formula & space group & theory & remark & formation enthalpy [eV/atom] \\
\hline
Sn3ZrSe8 & P-3m1 & PBE & doubtful: it includes the strain energy of another functional's geometry & -0.58 \\
ordered BaHg0.5Cd0.5O2 & #123 & PBEsol & - & -1.65 \\